Computed values

Crystal & Symmetry & System & Functional & E$_{form}$ [eV per atom] \\
\hline
ScNiSi2 & Cmcm & - & r2SCAN meta-GGA & -0.77 \\
orthorhombic RuScSi & - & - & r2SCAN meta-GGA & -0.94 \\
intermetallic AcIr & Cmcm & without spin polarization & r2SCAN+rVV10 & -0.61 \\
Nd4PO4I & Cmcm & - & r2SCAN meta-GGA & -2.96 \\
CaZnAl2 & Cmcm & - & r2SCAN meta-GGA & -0.28 \\
barium platinum zinc iodide (Ba$_{2}$Pt$_{2}$ZnI$_{2}$) & I4/mmm & - & r2SCAN+rVV10 & -1.17 \\
lanthanum aluminum telluride (La$_{4}$AlTe$_{3}$) & Pm$\bar{3}$m & - & r2SCAN+rVV10 & -1.47 \\
zirconium aluminum silicide (Zr$_{5}$Al$_{2}$Si) & Cmcm & - & r2SCAN meta-GGA & -0.56 \\